{"compound": "amorphous In-Zn-O with In:Zn = 1:1", "system": "hydroxyl's O at interstitial H (charge -1; with two electrons trapped on metals)", "method": "r2SCAN", "remark": "such values missed their lab check; a learned potential made the glass; most sites may ionize in a larger cell; some sites aren't minima in HSE06; most sites include a lasting rearrangement of the glass; most sites are probably less stable than at charge +1", "mean absolute nuclear quadrupole coupling constant C_Q of oxygen-17 across 30 sites [MHz]": 5.25, "lower end of the range of ¹⁷O C_Q magnitudes across 30 sites [MHz]": 2.66, "upper end of the range of ¹⁷O C_Q magnitudes across 30 sites [MHz]": 7.03, "standard deviation (1σ) of the magnitude of the ¹⁷O quadrupolar coupling constant C_Q over 30 sites [MHz]": 1.15, "average absolute quadrupolar coupling constant C_Q of O-17, 4 sites bonded to 2 In [MHz]": 6.15, "8-site mean of the magnitude of C_Q = eQV_zz/h for O-17 bound to 2 In and 1 Zn [MHz]": 4.72}